DFT results

Task: estimate the DFT (PBEsol) result for Sc4CSb2 (space group I4/mmm).
Answer: D(E) averaged from about 0.2 eV below to about 0.2 eV above E$_F$ 0.892 states/eV per atom, Voigt–Reuss–Hill shear modulus 44.43 GPa, modulus of elasticity (Hill average) 113.7 GPa, single-crystal elastic constant C11 183.8 GPa, single-crystal elastic constant C12 27.62 GPa and single-crystal elastic constant C13 39.80 GPa

Task: estimate the BLYP result for TiNbCo3Al3 (space group Pmm2) (on the lattice of TiNbRu3Al3).
Answer: D(E) averaged from about 0.2 eV below to about 0.2 eV above E$_F$ 1.189 states/eV per atom, spin polarization near the Fermi level -21.81 % and largest local spin magnetic moment μ$_{spin}$ 1.225 μB

Task: estimate the vdW-DF2 result for trigonal V$_3$Mo$_2$Cr$_4$ (space group P$\bar{3}$m1) (applied [1$\bar{1}$00]–[11$\bar{2}$0] shear of +3%).
Answer: D(E) averaged from about 0.2 eV below to about 0.2 eV above E$_F$ 0.604 states/eV per atom

Task: estimate the MS-PBEl result for CoInSn (space group F-43m).
Answer: D(E) averaged from about 0.2 eV below to about 0.2 eV above E$_F$ 0.701 states/eV per atom and Fermi velocity averaged over the Fermi surface 5.967 10⁵ m/s